Task: estimate the r2SCAN result for Ti6CoAs2 (space group P-62m).
Answer: electric field gradient V<sub>zz</sub> at Co 9.29 ×10²¹ V/m², electric field gradient asymmetry η at the cobalt nucleus 0.00, absolute value of eQV_zz/h at the cobalt nucleus 94.3 MHz, highest-frequency Co NQR line 20.2 MHz, electric field gradient V<sub>zz</sub> at As 0.95 ×10²¹ V/m² and electric field gradient asymmetry η at the arsenic nucleus 0.10

Q: What does r2SCAN+rVV10 give for La3SbAsN (space group P21/m)?
A: The electric field gradient V<sub>zz</sub> at Sb is 11.2 ×10²¹ V/m², the electric field gradient asymmetry η at the antimony nucleus is 0.15, the absolute value of eQV_zz/h at the antimony nucleus is 148 MHz, the highest-frequency Sb NQR line is 44.1 MHz, the electric field gradient V<sub>zz</sub> at As is 1.87 ×10²¹ V/m² and the electric field gradient asymmetry η at the arsenic nucleus is 0.50.

Task: estimate the r2SCAN result for Ca<sub>2</sub>Ir<sub>4</sub>Ge<sub>3</sub>Si (space group P-4m2, tetragonal).
Answer: electric field gradient V<sub>zz</sub> at Ca 0.67 ×10²¹ V/m², electric field gradient asymmetry η at the calcium nucleus 0.29, absolute value of eQV_zz/h at the calcium nucleus 0.660 MHz, highest-frequency Ca NQR line 0.140 MHz, electric field gradient V<sub>zz</sub> at Si -2.04 ×10²¹ V/m² and electric field gradient asymmetry η at the silicon nucleus 0.00

Q: What does r2SCAN+rVV10 give for LiRaPo<sub>2</sub> (space group P4/nmm, tetragonal)?
A: The electric field gradient V<sub>zz</sub> at Li is 0.04 ×10²¹ V/m², the electric field gradient asymmetry η at the lithium nucleus is 0.00, the absolute value of eQV_zz/h at the lithium nucleus is 0.040 MHz, the highest-frequency Li NQR line is 0.020 MHz, the electric field gradient V<sub>zz</sub> at Ra is -0.17 ×10²¹ V/m² and the electric field gradient asymmetry η at the radium nucleus is 0.00.

Task: estimate the r2SCAN result for YMoGe3 (space group P63/mmc).
Answer: electric field gradient V<sub>zz</sub> at Y -1.13 ×10²¹ V/m², electric field gradient asymmetry η at the yttrium nucleus 0.00, electric field gradient V<sub>zz</sub> at Mo -4.32 ×10²¹ V/m², electric field gradient asymmetry η at the molybdenum nucleus 0.00, absolute value of eQV_zz/h at the molybdenum nucleus 2.30 MHz and highest-frequency Mo NQR line 0.689 MHz

Q: What does r2SCAN+rVV10 give for C<sub>2</sub>H<sub>8</sub>NO<sub>2</sub>P (space group P2<sub>1</sub>/c, monoclinic)?
A: The electric field gradient V<sub>zz</sub> at P is 1.46 ×10²¹ V/m², the electric field gradient asymmetry η at the phosphorus nucleus is 0.85, the electric field gradient V<sub>zz</sub> at N is 3.39 ×10²¹ V/m², the electric field gradient asymmetry η at the nitrogen nucleus is 0.14, the absolute value of eQV_zz/h at the nitrogen nucleus is 1.67 MHz and the highest-frequency N NQR line is 1.31 MHz.

Q: What does r2SCAN+rVV10 give for Ba<sub>4</sub>PuS<sub>6</sub> (space group R-3c, rhombohedral)?
A: The electric field gradient V<sub>zz</sub> at S is 0.72 ×10²¹ V/m², the electric field gradient asymmetry η at the sulfur nucleus is 0.88, the absolute value of eQV_zz/h at the sulfur nucleus is 1.21 MHz and the highest-frequency S NQR line is 0.681 MHz.

Task: estimate the r2SCAN+rVV10 result for Au<sub>2</sub>SiS<sub>3</sub> (space group Pnnm, orthorhombic).
Answer: electric field gradient V<sub>zz</sub> at Si 1.06 ×10²¹ V/m² and electric field gradient asymmetry η at the silicon nucleus 0.24

Q: What does r2SCAN give for Ta<sub>4</sub>Mo<sub>3</sub>Mn (space group P4/mmm, tetragonal)?
A: The electric field gradient V<sub>zz</sub> at Mn is -3.23 ×10²¹ V/m², the electric field gradient asymmetry η at the manganese nucleus is 0.00, the absolute value of eQV_zz/h at the manganese nucleus is 25.8 MHz and the highest-frequency Mn NQR line is 7.73 MHz.

Q: What does r2SCAN+rVV10 give for C<sub>5</sub>H<sub>5</sub>BrCuN<sub>3</sub>O<sub>2</sub> (space group P2<sub>1</sub>/c, monoclinic)?
A: The electric field gradient V<sub>zz</sub> at Cu is -5.68 ×10²¹ V/m², the electric field gradient asymmetry η at the copper nucleus is 0.47, the absolute value of eQV_zz/h at the copper nucleus is 30.2 MHz, the highest-frequency Cu NQR line is 15.7 MHz, the electric field gradient V<sub>zz</sub> at Br is 16.8 ×10²¹ V/m² and the electric field gradient asymmetry η at the bromine nucleus is 0.73.

Task: estimate the r2SCAN+U+rVV10 result for K<sub>2</sub>TlCrI<sub>6</sub> (space group R-3, rhombohedral).
Answer: electric field gradient V<sub>zz</sub> at Cr -0.053 ×10²¹ V/m², electric field gradient asymmetry η at the chromium nucleus 0.28, absolute value of eQV_zz/h at the chromium nucleus 0.193 MHz, highest-frequency Cr NQR line 0.098 MHz, electric field gradient V<sub>zz</sub> at I 40.8 ×10²¹ V/m² and electric field gradient asymmetry η at the iodine nucleus 0.02

Task: estimate the r2SCAN result for ScCoGa (space group C2/m, monoclinic).
Answer: electric field gradient V<sub>zz</sub> at Sc 1.86 ×10²¹ V/m², electric field gradient asymmetry η at the scandium nucleus 0.96, absolute value of eQV_zz/h at the scandium nucleus 9.89 MHz, highest-frequency Sc NQR line 1.91 MHz, electric field gradient V<sub>zz</sub> at Co 5.03 ×10²¹ V/m² and electric field gradient asymmetry η at the cobalt nucleus 0.63